Calculated properties

r2SCAN predicts that YCu3S3 (R-3) has a bulk modulus of 84 GPa.